Simulation summary

## (CH3)2NNH2(ads) on Ir(111) (1.9 CH3C5H4/nm² preadsorbed), periodic surface cell of 1.61 square nanometres
rev-vdW-DF2 results
smallest bond length between N of the adsorbate and Ir of the surface: 2.19 Å
r(C–N) within the adsorbate: 1.45 Å
N–N bond length in the adsorbate: 1.45 Å